[PET-MAD-S 1.6 (machine-learned potential)] WRu2Al in Fm-3m: bulk modulus = 224 GPa
[r2SCAN meta-GGA] Mg3HgO2S2 in C2: bulk modulus = 81 GPa
[DFT (PBEsol)] GaAl4Sb5 in I-4m2: bulk modulus = 53 GPa
[HSE06 hybrid DFT] Rb5CuBi2 in R-3m: bulk modulus = 14 GPa
[PET-OMat-S (machine-learned potential)] ordered Ta0.125Nb0.875N in P-6m2: bulk modulus = 327 GPa
[DFT (PBEsol)] Ca2ZnCu11Ge4 in I4/mmm: bulk modulus = 105 GPa
[PET-OMAD-S (machine-learned potential)] Y2PdCuAl4 in Amm2: bulk modulus = 88 GPa
[PET-OMat-S (machine-learned potential)] Mg2Rh2Si in P4/mbm: bulk modulus = 116 GPa
[DFT (PBEsol)] Cu4CoSi2S7 in C2 (remark: not the ground state): bulk modulus = 95 GPa
[PET-OMat-S+D3(BJ) (machine-learned potential)] Rb2Pt4SeS5 in Cm: bulk modulus = 32 GPa
[DFT (PBEsol)] LaNi2SnP in P4/nmm: bulk modulus = 118 GPa
[MACE-MPA-0 (machine-learned potential)] LaBiO2Te in I4mm: bulk modulus = 75 GPa
[PET-OMat-S (machine-learned potential)] CoNi2Sn4 in R-3m: bulk modulus = 97 GPa
[DFT (PBEsol)] HfTiMo2N4 in C2/m: bulk modulus = 314 GPa
[r2SCAN meta-GGA] NaInP in P-1: bulk modulus = 35 GPa
[DFT (PBEsol)] Cs2CaCl2I2 in I4/mmm: bulk modulus = 16 GPa
[HSE06 hybrid DFT] Hf3TiBi2P2 in P3m1: bulk modulus = 120 GPa
[DFT (PBEsol)] Co3PtPd in R3m: bulk modulus = 236 GPa
[DFT (PBEsol)] ZrNbAlC in P-3m1: bulk modulus = 155 GPa
[r2SCAN meta-GGA] HfTi5Nb2N8 in I4/mmm: bulk modulus = 298 GPa
[PET-OMat-S (machine-learned potential)] Zr3Nb3Sn2Pb in P-62m: bulk modulus = 127 GPa
[DFT (PBEsol)] AuSn4Sb in C2/c: bulk modulus = 60 GPa
[PET-MAD-S 1.6 (machine-learned potential)] Tl2Cu2HfS4 in C2/m: bulk modulus = 43 GPa
[DFT (PBEsol)] Cr2CoGe in F-43m (remark: doubtful): bulk modulus = 202 GPa
[SevenNet-l3i5 (machine-learned potential)] Cd4FeOSe4 in I-4: bulk modulus = 52 GPa
[DFT (PBEsol)] Ba3Sc2Bi4 in C2/m: bulk modulus = 26 GPa
[PET-OMat-S (machine-learned potential)] Hf4AuS8 in F-43m: bulk modulus = 66 GPa
[EAM (force field)] Pt3Ni2Al in Cmmm: bulk modulus = 202 GPa
[DFT (PBEsol)] YNiAl2 in Cmcm: bulk modulus = 98 GPa
[MACE-MPA-0+D3(BJ) (machine-learned potential)] Cd2GeSiP4 in I-4: bulk modulus = 81 GPa
[PET-OMat-S (machine-learned potential)] Gd2Co2B3C in P1: bulk modulus = 140 GPa
[PET-MAD-S 1.6 (machine-learned potential)] Hf4TiW in Amm2: bulk modulus = 104 GPa